Simulation summary

- BaRhAgSb2 (P4/nmm): r²SCAN+rVV10 interband ε2 (0.5 eV) 35, interband ε2 (0.75 eV) 30, interband ε2 (1 eV) 21, interband ε2 (1.25 eV) 13, interband ε2 (1.5 eV) 11, interband ε2 (2 eV) 7.5
- Sr2GaSn6 (Amm2): r2SCAN interband ε2 (3 eV) 13, interband ε2 (5 eV) 5.1
- Zr10In3Sb3 (P-62m): r2SCAN interband ε2 (0.5 eV) 44, interband ε2 (0.75 eV) 33, interband ε2 (1 eV) 27, interband ε2 (1.25 eV) 27, interband ε2 (1.5 eV) 25, interband ε2 (2 eV) 21
- LaSc5Sb6 (C2/m): r²SCAN+rVV10 interband ε2 (0.5 eV) 3.5, interband ε2 (0.75 eV) 3.5, interband ε2 (1 eV) 16, interband ε2 (1.25 eV) 17, interband ε2 (1.5 eV) 16, interband ε2 (2 eV) 15
- NaCuTeSe3 (P21/m): r²SCAN+rVV10 interband ε2 (3 eV) 15, interband ε2 (5 eV) 5.1
- Y3Ir2 (R-3c): r2SCAN interband ε2 (3 eV) 15, interband ε2 (5 eV) 6.3
- MgTiRuIr (F-43m): r2SCAN interband ε2 (3 eV) 28, interband ε2 (5 eV) 9.2
- Sc5MgZn4 (P4/mmm): r2SCAN interband ε2 (0.5 eV) 32, interband ε2 (0.75 eV) 19, interband ε2 (1 eV) 21, interband ε2 (1.25 eV) 22, interband ε2 (1.5 eV) 23, interband ε2 (2 eV) 16
- Ta3PdN (Cmcm): r2SCAN interband ε2 (0.5 eV) 70, interband ε2 (0.75 eV) 61, interband ε2 (1 eV) 43, interband ε2 (1.25 eV) 31, interband ε2 (1.5 eV) 30, interband ε2 (2 eV) 24
- Ti4TaIn3 (I4/mmm): r2SCAN interband ε2 (0.5 eV) 52, interband ε2 (0.75 eV) 40, interband ε2 (1 eV) 35, interband ε2 (1.25 eV) 36, interband ε2 (1.5 eV) 34, interband ε2 (2 eV) 27
- WRu4Ga3 (R-3m): r2SCAN interband ε2 (0.5 eV) 15, interband ε2 (0.75 eV) 7.2, interband ε2 (1 eV) 15, interband ε2 (1.25 eV) 22, interband ε2 (1.5 eV) 21, interband ε2 (2 eV) 23
- HfTi3Pd2 (P4mm): r2SCAN interband ε2 (0.5 eV) 33, interband ε2 (0.75 eV) 41, interband ε2 (1 eV) 38, interband ε2 (1.25 eV) 33, interband ε2 (1.5 eV) 37, interband ε2 (2 eV) 25